Formula  System  Theory  Remark  Result
gas-phase reaction Cu(Me-amd) → Cu + Me-amd  Me-amd: N,N'-dimethylacetamidinato  a collision-limit estimate on PBE0-D3(BJ)  not checked against measurements  log10 of the upper-bound first-order rate constant (s⁻¹) in the high-pressure limit at 400 °C -1.7
the gas-phase reaction [AlMe2(SMe)]2 → 2 AlMe2(SMe)  -  a collision-limit estimate on CCSD(T)//PBE0-D3(BJ)  not checked against measurements  log10 of the upper-bound first-order rate constant (s⁻¹) in the high-pressure limit at 200 °C 1.5; log10 of the upper-bound first-order rate constant (s⁻¹) in the high-pressure limit at 300 °C 4.8; log10 of the upper-bound first-order rate constant (s⁻¹) in the high-pressure limit at 400 °C 7.1
the gas-phase reaction W(CO)5(PH3) → W(CO)5 + PH3  -  a collision-limit estimate on r²SCAN-D4//PBE0-D3(BJ)  not checked against measurements  log10 of the upper-bound first-order rate constant (s⁻¹) in the high-pressure limit at 200 °C 0.1; log10 of the upper-bound first-order rate constant (s⁻¹) in the high-pressure limit at 300 °C 3.2; log10 of the upper-bound first-order rate constant (s⁻¹) in the high-pressure limit at 400 °C 5.3
gas-phase reaction AlMeCl2(NH3) → AlMeCl2 + NH3  -  a collision-limit estimate on r²SCAN-D4//PBE0-D3(BJ)  not checked against measurements  log10 of the upper-bound first-order rate constant (s⁻¹) in the high-pressure limit at 200 °C 2.8; log10 of the upper-bound first-order rate constant (s⁻¹) in the high-pressure limit at 300 °C 5.4; log10 of the upper-bound first-order rate constant (s⁻¹) in the high-pressure limit at 400 °C 7.1
the gas-phase reaction Zn(OAc)2 → Zn(OAc) + OAc  -  a collision-limit estimate on CCSD(T)//PBE0-D3(BJ)  not checked against measurements; the program warned about an electronic state  log10 of the upper-bound first-order rate constant (s⁻¹) in the high-pressure limit at 200 °C -30.4; log10 of the upper-bound first-order rate constant (s⁻¹) in the high-pressure limit at 300 °C -21.6; log10 of the upper-bound first-order rate constant (s⁻¹) in the high-pressure limit at 400 °C -15.4
gas-phase reaction [AlH2Me]2 → 2 AlH2Me  -  a collision-limit estimate on ωB97M(2)//PBE0-D3(BJ)  not checked against measurements  log10 of the upper-bound first-order rate constant (s⁻¹) in the high-pressure limit at 200 °C 3.2; log10 of the upper-bound first-order rate constant (s⁻¹) in the high-pressure limit at 300 °C 5.9; log10 of the upper-bound first-order rate constant (s⁻¹) in the high-pressure limit at 400 °C 7.8
gas-phase reaction MoCl4(NCMe)2 → MoCl3(NCMe)2 + Cl  NCMe: acetonitrile  a collision-limit estimate on r²SCAN-D4//PBE0-D3(BJ)  not checked against measurements; a ground state's spin is unsure  log10 of the upper-bound first-order rate constant (s⁻¹) in the high-pressure limit at 200 °C -15.5; log10 of the upper-bound first-order rate constant (s⁻¹) in the high-pressure limit at 300 °C -9.7; log10 of the upper-bound first-order rate constant (s⁻¹) in the high-pressure limit at 400 °C -5.7
gas-phase reaction Cu(hfac)(CNMe) → Cu(hfac) + CNMe  CNMe: methyl isocyanide, hfac: hexafluoroacetylacetonato  a collision-limit estimate on r²SCAN-D4//PBE0-D3(BJ)  not checked against measurements  log10 of the upper-bound first-order rate constant (s⁻¹) in the high-pressure limit at 200 °C -7.8; log10 of the upper-bound first-order rate constant (s⁻¹) in the high-pressure limit at 300 °C -3.3; log10 of the upper-bound first-order rate constant (s⁻¹) in the high-pressure limit at 400 °C -0.2
gas-phase reaction Pt(PF3)4 → Pt(PF3)3 + PF3  -  a collision-limit estimate on r²SCAN-D4//PBE0-D3(BJ)  not checked against measurements  log10 of the upper-bound first-order rate constant (s⁻¹) in the high-pressure limit at 200 °C 6.4; log10 of the upper-bound first-order rate constant (s⁻¹) in the high-pressure limit at 300 °C 8.9; log10 of the upper-bound first-order rate constant (s⁻¹) in the high-pressure limit at 400 °C 10.6
gas-phase reaction Hf(NCO)(OMe)3 → Hf(OMe)3 + NCO  -  a collision-limit estimate on ωB97M-V//PBE0-D3(BJ)  not checked against measurements  log10 of the upper-bound first-order rate constant (s⁻¹) in the high-pressure limit at 200 °C -38.6; log10 of the upper-bound first-order rate constant (s⁻¹) in the high-pressure limit at 300 °C -28.4; log10 of the upper-bound first-order rate constant (s⁻¹) in the high-pressure limit at 400 °C -21.3
gas-phase reaction [GaCl2(OAc)]2 → 2 GaCl2(OAc)  -  a collision-limit estimate on ωB97M(2)//PBE0-D3(BJ)  not checked against measurements  log10 of the upper-bound first-order rate constant (s⁻¹) in the high-pressure limit at 200 °C 8.3; log10 of the upper-bound first-order rate constant (s⁻¹) in the high-pressure limit at 300 °C 10.3; log10 of the upper-bound first-order rate constant (s⁻¹) in the high-pressure limit at 400 °C 11.7
gas-phase reaction Lu(OMe)3 → Lu(OMe)2 + OMe  -  a collision-limit estimate on r²SCAN-D4//PBE0-D3(BJ)  not checked against measurements  log10 of the upper-bound first-order rate constant (s⁻¹) in the high-pressure limit at 200 °C -27.9; log10 of the upper-bound first-order rate constant (s⁻¹) in the high-pressure limit at 300 °C -19.7; log10 of the upper-bound first-order rate constant (s⁻¹) in the high-pressure limit at 400 °C -14.0
the gas-phase reaction SnCpMe3 → SnMe3 + Cp  -  a collision-limit estimate on PBE0-D3(BJ)  not checked against measurements  log10 of the upper-bound first-order rate constant (s⁻¹) in the high-pressure limit at 300 °C -2.0; log10 of the upper-bound first-order rate constant (s⁻¹) in the high-pressure limit at 400 °C 1.2
gas-phase reaction SnH3Ph → SnH3 + Ph  -  a collision-limit estimate on CCSD(T)//PBE0-D3(BJ)  not checked against measurements  log10 of the upper-bound first-order rate constant (s⁻¹) in the high-pressure limit at 200 °C -17.8; log10 of the upper-bound first-order rate constant (s⁻¹) in the high-pressure limit at 300 °C -11.5; log10 of the upper-bound first-order rate constant (s⁻¹) in the high-pressure limit at 400 °C -7.1
gas-phase reaction Cu(OH) → Cu + OH  -  a collision-limit estimate on CCSD(T)//PBE0-D3(BJ)  not checked against measurements; a large T1 diagnostic; the program warned about an electronic state  log10 of the upper-bound first-order rate constant (s⁻¹) in the high-pressure limit at 200 °C -19.4; log10 of the upper-bound first-order rate constant (s⁻¹) in the high-pressure limit at 300 °C -13.3; log10 of the upper-bound first-order rate constant (s⁻¹) in the high-pressure limit at 400 °C -9.0
gas-phase reaction Zn(C5Me5)2 → Zn(C5Me5) + C5Me5  -  a collision-limit estimate on ωB97M-V//PBE0-D3(BJ)  not checked against measurements  log10 of the upper-bound first-order rate constant (s⁻¹) in the high-pressure limit at 200 °C -6.3; log10 of the upper-bound first-order rate constant (s⁻¹) in the high-pressure limit at 300 °C -1.8; log10 of the upper-bound first-order rate constant (s⁻¹) in the high-pressure limit at 400 °C 1.4
the gas-phase reaction [YMe3]2 → 2 YMe3  -  a collision-limit estimate on r²SCAN-D4//PBE0-D3(BJ)  not checked against measurements  log10 of the upper-bound first-order rate constant (s⁻¹) in the high-pressure limit at 200 °C -4.7; log10 of the upper-bound first-order rate constant (s⁻¹) in the high-pressure limit at 300 °C -0.4; log10 of the upper-bound first-order rate constant (s⁻¹) in the high-pressure limit at 400 °C 2.5
gas-phase reaction HfCl3(Me-amd) → HfCl3 + Me-amd  Me-amd: N,N'-dimethylacetamidinato  a collision-limit estimate on CCSD(T)//PBE0-D3(BJ)  not checked against measurements; the program warned about an electronic state  log10 of the upper-bound first-order rate constant (s⁻¹) in the high-pressure limit at 200 °C -36.5; log10 of the upper-bound first-order rate constant (s⁻¹) in the high-pressure limit at 300 °C -26.8; log10 of the upper-bound first-order rate constant (s⁻¹) in the high-pressure limit at 400 °C -20.0
gas-phase reaction Sn(OAc)2 → Sn(OAc) + OAc  -  a collision-limit estimate on r²SCAN-D4//PBE0-D3(BJ)  not checked against measurements  log10 of the upper-bound first-order rate constant (s⁻¹) in the high-pressure limit at 200 °C -22.6; log10 of the upper-bound first-order rate constant (s⁻¹) in the high-pressure limit at 300 °C -15.3; log10 of the upper-bound first-order rate constant (s⁻¹) in the high-pressure limit at 400 °C -10.2
the gas-phase reaction Ru(CO)4(CNMe) → Ru(CO)4 + CNMe  CNMe: methyl isocyanide  a collision-limit estimate on CCSD(T)//PBE0-D3(BJ)  not checked against measurements  log10 of the upper-bound first-order rate constant (s⁻¹) in the high-pressure limit at 200 °C 1.2; log10 of the upper-bound first-order rate constant (s⁻¹) in the high-pressure limit at 300 °C 4.2; log10 of the upper-bound first-order rate constant (s⁻¹) in the high-pressure limit at 400 °C 6.3
gas-phase reaction Mg(OAc)2 → Mg(OAc) + OAc  -  a collision-limit estimate on r²SCAN-D4//PBE0-D3(BJ)  not checked against measurements  log10 of the upper-bound first-order rate constant (s⁻¹) in the high-pressure limit at 200 °C -35.9; log10 of the upper-bound first-order rate constant (s⁻¹) in the high-pressure limit at 300 °C -26.2; log10 of the upper-bound first-order rate constant (s⁻¹) in the high-pressure limit at 400 °C -19.4
the gas-phase reaction Al(GeH3)Cl2 → AlCl2 + GeH3  -  a collision-limit estimate on r²SCAN-D4//PBE0-D3(BJ)  not checked against measurements  log10 of the upper-bound first-order rate constant (s⁻¹) in the high-pressure limit at 200 °C -12.0; log10 of the upper-bound first-order rate constant (s⁻¹) in the high-pressure limit at 300 °C -6.9; log10 of the upper-bound first-order rate constant (s⁻¹) in the high-pressure limit at 400 °C -3.2
gas-phase reaction Os(PF3)5 → Os(PF3)4 + PF3  -  a collision-limit estimate on ωB97M(2)//PBE0-D3(BJ)  not checked against measurements  log10 of the upper-bound first-order rate constant (s⁻¹) in the high-pressure limit at 300 °C -0.5; log10 of the upper-bound first-order rate constant (s⁻¹) in the high-pressure limit at 400 °C 2.5
the gas-phase reaction WOCl4(NCMe) → WOCl4 + MeCN  NCMe: acetonitrile  a collision-limit estimate on CCSD(T)//PBE0-D3(BJ)  not checked against measurements  log10 of the upper-bound first-order rate constant (s⁻¹) in the high-pressure limit at 200 °C 10.2; log10 of the upper-bound first-order rate constant (s⁻¹) in the high-pressure limit at 300 °C 11.5; log10 of the upper-bound first-order rate constant (s⁻¹) in the high-pressure limit at 400 °C 12.3
the gas-phase reaction Zr(SiH3)4 → Zr(SiH3)3 + SiH3  -  a collision-limit estimate on r²SCAN-D4//PBE0-D3(BJ)  not checked against measurements  log10 of the upper-bound first-order rate constant (s⁻¹) in the high-pressure limit at 300 °C -1.5; log10 of the upper-bound first-order rate constant (s⁻¹) in the high-pressure limit at 400 °C 1.4
gas-phase reaction Mn(CF3)(CO)5 → Mn(CF3)(CO)4 + CO  -  a collision-limit estimate on ωB97M-V//PBE0-D3(BJ)  not checked against measurements  log10 of the upper-bound first-order rate constant (s⁻¹) in the high-pressure limit at 200 °C 3.2; log10 of the upper-bound first-order rate constant (s⁻¹) in the high-pressure limit at 300 °C 5.9; log10 of the upper-bound first-order rate constant (s⁻¹) in the high-pressure limit at 400 °C 7.7
gas-phase reaction Ir(C5Me5)(chd) → Ir(chd) + C5Me5  chd: 1,3-cyclohexadiene  a collision-limit estimate on ωB97M-V//PBE0-D3(BJ)  not checked against measurements  log10 of the upper-bound first-order rate constant (s⁻¹) in the high-pressure limit at 200 °C -37.6; log10 of the upper-bound first-order rate constant (s⁻¹) in the high-pressure limit at 300 °C -27.4; log10 of the upper-bound first-order rate constant (s⁻¹) in the high-pressure limit at 400 °C -20.2
gas-phase reaction ZrCpF3 → ZrCpF2 + F  -  a collision-limit estimate on ωB97M(2)//PBE0-D3(BJ)  not checked against measurements  log10 of the upper-bound first-order rate constant (s⁻¹) in the high-pressure limit at 200 °C -51.7; log10 of the upper-bound first-order rate constant (s⁻¹) in the high-pressure limit at 300 °C -39.7; log10 of the upper-bound first-order rate constant (s⁻¹) in the high-pressure limit at 400 °C -31.3
gas-phase reaction ReCp(CO)2(NCMe) → ReCp(CO)2 + MeCN  NCMe: acetonitrile  a collision-limit estimate on r²SCAN-D4//PBE0-D3(BJ)  not checked against measurements  log10 of the upper-bound first-order rate constant (s⁻¹) in the high-pressure limit at 200 °C -2.8; log10 of the upper-bound first-order rate constant (s⁻¹) in the high-pressure limit at 300 °C 0.8
the gas-phase reaction LaCp2(tBu) → LaCp2 + tBu  -  a collision-limit estimate on PBE0-D3(BJ)  not checked against measurements  log10 of the upper-bound first-order rate constant (s⁻¹) in the high-pressure limit at 200 °C -2.1; log10 of the upper-bound first-order rate constant (s⁻¹) in the high-pressure limit at 300 °C 1.9; log10 of the upper-bound first-order rate constant (s⁻¹) in the high-pressure limit at 400 °C 4.8
gas-phase reaction Ti(SiH3)(OMe)3 → Ti(OMe)3 + SiH3  -  a collision-limit estimate on PBE0-D3(BJ)  not checked against measurements  log10 of the upper-bound first-order rate constant (s⁻¹) in the high-pressure limit at 200 °C -2.7; log10 of the upper-bound first-order rate constant (s⁻¹) in the high-pressure limit at 300 °C 1.1; log10 of the upper-bound first-order rate constant (s⁻¹) in the high-pressure limit at 400 °C 3.7